Calculated properties

* 4H-CSi in P63mc, Gd substitutional on Si, 4H structure, k site of the Si sublattice, defect charge -1, 1e20 defects per cm³, phonon-carrier scattering excluded, isotropic average: HSE06 (partly with r2SCAN force constants) + T-matrix and Boltzmann transport (remark: the same calculation in r2SCAN missed its lab check on dopants that give free carriers; the defect's scattering is probably a little low; from a small supercell, whose images affect the defect strongly) suppression of the phonon thermal conductivity at 300 K 71 %, additional thermal resistivity at 300 K 5.2 m K/kW